According to DFT (r2SCAN), Rb4H4TeS3 [Cm] (remark: without LO-TO splitting) has a top optical phonon of 4282 cm⁻¹.

At the hybrid DFT (HSE06) level, CdHg2ZnTe4 [P-4m2] ((110) biaxial strain, ε = -2%) (remark: without LO-TO splitting) shows a top optical phonon of 175 cm⁻¹.

At the DFT (PBEsol) level, GdCo2Ge2 [I4/mmm] (remark: not the ground state; without LO-TO splitting) shows a top optical phonon of 306 cm⁻¹.

According to DFT (PBEsol), MgZn2SSe2 [I-4m2] ((100) biaxial strain, ε = +2%) (remark: without LO-TO splitting) has a top optical phonon of 331 cm⁻¹.